compound & symmetry & case & functional & volume per atom [Å³ per atom] \\
\hline
SnGeSSe$_{3}$ & P3m1, no. 156 & -2.4% biaxial strain in the (0001) plane & r²SCAN+D3(BJ) & 23 \\